SCAN+rVV10 predicts that tetragonal HfTiN2S in I4mm, no. 107 has a calculated E_gap of 1.05 eV.
GGA-PBEsol gives Li2AuH5 in I4mm a mean atomic volume of 9.2 Å³/atom.
GGA-PBEsol gives CaLa2Cd3 in P4/mmm (on the lattice of CaLa2Zn3) a N(E) within ~0.2 eV of E_F of 0.884 states/eV per atom.
evGW0@r²SCAN predicts that triclinic RbLi2BiBr3Cl3 in P1, no. 1 ((100) biaxial strain, ε = +0.5%) has a calculated direct gap E_g,dir of 6.061 eV.
MS-B86bl gives orthorhombic La2CdSi in Pmmm, no. 47 a N(E) within ~0.2 eV of E_F of 0.691 states/eV per atom.
r²SCAN gives hexagonal Mn5Fe in P-62m, no. 189 (sheared by +2.25% between the [11-20] and [1-100] axes) (remark: without LO-TO splitting) a highest Γ-point phonon frequency of 293 cm⁻¹.
PET-OMAD-S (machine-learned potential) gives rhombohedral Cd3SnS3Te in R3m, no. 160 a softest optical mode frequency at q = 0 (negative if unstable) of 45.81 cm⁻¹.
vdW-DF predicts that Cu2MnGeSe3Te in Cm has a magnetic moment per atom of 0.61 Bohr magnetons per atom.
GGA-PBEsol predicts that tetragonal NiAuSn in I4/mmm, no. 139 (uniaxial [100] strain of +0.75%) has a N(E) within ~0.2 eV of E_F of 0.664 states/eV per atom, a ΔE vs. the undeformed cell of 0.301 meV atom⁻¹ and a uniaxial stress σ (positive in tension) of 0.759 GPa.
r²SCAN+D3(BJ)-ATM predicts that rhombohedral In4Al3Sb6As in R3m, no. 160 has a formation energy per atom of -0.21 eV atom⁻¹.
DFT-LDA predicts that cubic Mo3P in Pm-3n, no. 223 has a formation energy per atom of -0.19 eV atom⁻¹.
r²SCAN predicts that cubic YNi in Pm-3m, no. 221 (cell parameters taken from YPt) has a N(E) within ~0.2 eV of E_F of 0.715 states/eV per atom, an average electron speed at the Fermi level of 6.042 10⁵ m/s, a largest local spin magnetic moment μ_spin of 0.000 μB, a Drude plasma energy ħω_p averaged over directions of 5.854 eV and a ρ × λ (directional average) of 8.934 10⁻¹⁶ Ω m².
GGA-PBEsol predicts that hexagonal ZrNi2In3 in P6/mmm, no. 191 has a stiffness matrix element C33 of 213.6 GPa, a stiffness matrix element C44 of 70.50 GPa, a Drude plasma energy ħω_p averaged over directions of 4.021 eV, an unscreened plasma energy in the basal plane of 4.040 eV, a Drude plasma energy ħω_p along the c axis of 3.983 eV and a ρ × λ (directional average) of 15.22 10⁻¹⁶ Ω m².
MN15-L predicts that Cs2SrRuO6 in Fm-3m has an effective mass of electrons of 0.82 m₀.
AK13 gives tetragonal KLi2PS4 in I-42m, no. 121 (cell parameters taken from KLi2AsS4) a one-third of the trace of the high-frequency dielectric tensor of 3.188, a long-wavelength index of refraction (isotropic average) of 1.786 and a n_e − n_o of 0.000.
r²SCAN predicts that Al2Se3 in Imm2 (remark: without LO-TO splitting) has a highest Γ-point phonon frequency of 418 cm⁻¹.
GGA-PBEsol predicts that tetragonal La2CdAl7 in P4mm, no. 99 (remark: doubtful: the average over energy may be far from the value at the Fermi level itself, and can even change the other way) has a N(E) within ~0.2 eV of E_F of 0.475 states/eV per atom.
DSH gives InAl3P4 in Amm2 (at 1.5 GPa) a calculated E_gap of 2.14 eV.
PBEsol+SOC gives Rh3Pd in I4/mmm a N(E) within ~0.2 eV of E_F of 1.530 states/eV per atom and an average electron speed at the Fermi level of 3.295 10⁵ m/s.
When Cu3Zn (phase not stated) is measured, the formation enthalpy is -30.1 kJ/mol, or -0.0781 eV/atom (298 K). r²SCAN predicts that orthorhombic Cu3Zn in Pmm2, no. 25 has a formation energy per atom of -0.06 eV atom⁻¹.
r²SCAN predicts that monoclinic ordered CdPbAs0.5PSb0.5 in C2, no. 5 has a formation energy per atom of 0.00 eV atom⁻¹.
r²SCAN+D3(BJ) gives monoclinic LaSc2H3At6 in Cm, no. 8 a calculated E_gap of 2.25 eV.
PET-OMat-S (machine-learned potential) predicts that rhombohedral ordered Cd0.8Zn0.2S0.8Se0.2 in R3m, no. 160 has a stiffness matrix element C44 of 16.41 GPa, a Hill-averaged Poisson ratio of 0.341, a longitudinal sound speed in the polycrystalline material of 4.108 km s⁻¹, a transverse sound velocity v_t of the polycrystalline aggregate of 2.020 km s⁻¹ and a θ_D^el of 229.0 K.
r²SCAN predicts that AgAuGa2Se4 in I-4 has a calculated E_gap of 0.23 eV.
r²SCAN predicts that tetragonal Ga4SnSb2Se in I-42m, no. 121 (remark: without LO-TO splitting) has a highest Γ-point phonon frequency of 234 cm⁻¹.
GGA-PBEsol gives monoclinic V2Al3 in C2/m, no. 12 a mean atomic volume of 14.2 Å³/atom.
HSE predicts that orthorhombic ordered Sn0.5Ge0.5O2 in Cmmm, no. 65 ((001) biaxial strain, ε = +1.5%) has a calculated E_gap of 2.75 eV.
DFT-LDA predicts that tetragonal ordered Sc0.5In0.5N in P4/nmm, no. 129 ((001) biaxial strain, ε = +1.5%) has a calculated direct gap E_g,dir of 0.526 eV.
GGA-PBEsol predicts that CaGeIn4O8 in R3m has a calculated direct gap E_g,dir of 1.673 eV.
GGA-PBEsol gives monoclinic Sn2HfGeN4 in Cm, no. 8 (uniaxial [010] strain of +1%) a ΔE vs. the undeformed cell of 0.793 meV atom⁻¹ and a uniaxial stress σ (positive in tension) of 1.669 GPa.
PET-OMAD-S (machine-learned potential) gives hexagonal LaPtZn in P-6m2, no. 187 (remark: doubtful: it relaxed to a cell whose proportions differ from the given one's by over 8%) a mean atomic volume of 21.3 Å³/atom.
DFT-LDA predicts that trigonal Sc2InN3 in P-3m1, no. 164 (uniaxial [0001] strain of +1%) has a ΔE vs. the undeformed cell of 1.153 meV atom⁻¹ and a uniaxial stress σ (positive in tension) of 3.605 GPa.